The (010) surface of RuIrO4 [Cmmm] was studied in r2SCAN meta-GGA, where its work function equals 5.98 eV. Ag<sub>26</sub>ZnF<sub>27</sub> (1 1 0) [Fm-3m] was studied in r2SCAN meta-GGA, where its work function equals 5.01 eV. Within r2SCAN meta-GGA, YPtAl (2 1 0) [Pnma] is found to have a work function of 3.62 eV. ZrTiAs (2 1 0) [Pnma] was studied in r²SCAN+rVV10, where its work function equals 3.72 eV.